{"compound": "C", "space_group": "R-3m, rhombohedral", "system": "2D sheet, layer count 1", "method": "DFT (LDA)", "lowest optical phonon at the zone centre (negative if imaginary) [cm⁻¹]": 887.8}